{"formula": "rhombohedral CsLuTeSe", "sg": "#160", "xc": "r2SCAN", "remark": "doubtful", "directional harmonic mean hole mass ⟨1/m_h*⟩⁻¹ [m_0]": 0.432}
{"formula": "cubic CoCu₇", "sg": "#225", "xc": "BLYP", "remark": "not the ground state", "net magnetic moment μ [μ_B/atom]": 0.1}
{"formula": "rhombohedral MgCdPt₂O₆", "sg": "#146", "xc": "r2SCANh", "theoretical direct band gap [eV]": 2.051}
{"formula": "orthorhombic TlHBr", "sg": "#71", "xc": "AM05", "directional harmonic mean hole mass ⟨1/m_h*⟩⁻¹ [m_0]": 0.541}
{"formula": "Mg2HgZn3Te6", "sg": "P3m1", "xc": "SevenNet-l3i5 (machine-learned potential)", "remark": "without LO-TO splitting", "maximum zone-center phonon frequency (no LO-TO splitting) [cm^-1]": 251}
{"formula": "cubic VMo", "sg": "#221", "xc": "PBEsol", "formation enthalpy [eV atom⁻¹]": -0.1}
{"formula": "rhombohedral Sb₂Se₂Te", "sg": "#166", "xc": "r2SCAN+D3(BJ)", "theoretical electronic band gap [eV]": 0.5}
{"formula": "tetragonal Ti₄RhIn", "sg": "#123", "xc": "r2SCAN", "electronic DOS in a window of about ±0.2 eV centered on the Fermi energy [states/eV per atom]": 0.590}
{"formula": "Hf2Zr2P", "sg": "P-3m1", "xc": "r2SCAN", "crystallographic density D_x [g/cm³]": 8.790, "⟨d_NN⟩ [Å]": 2.796, "a [Å]": 3.402, "c-axis lattice parameter [Å]": 10.75, "mean distance between the phosphorus site and the 6 closest atoms [Å]": 2.554}
{"formula": "Ba3CdTa2O9", "sg": "P-3m1", "xc": "HSE06", "volume per atom [Å³ per atom]": 15}
{"formula": "tetragonal SrPtGe₃", "sg": "#107", "case": "under uniaxial strain of +1.2% in the [001] direction", "xc": "r2SCAN", "a [Å]": 4.495, "c-axis lattice parameter [Å]": 10.23, "crystallographic density D_x [g/cm³]": 8.042, "⟨d_NN⟩ [Å]": 2.666, "d_min(Pt–first shell) [Å]": 2.487, "maximum first-shell bond length around platinum [Å]": 2.513, "measured": "unstrained SrPtGe3 (BaNiSn3 type, I4mm): a = 4.486, c = 10.136 Å (powder, X-ray Rietveld refinement)"}
{"formula": "CsHgInBr6", "sg": "P312", "xc": "r2SCAN", "remark": "without LO-TO splitting", "maximum zone-center phonon frequency (no LO-TO splitting) [cm^-1]": 181}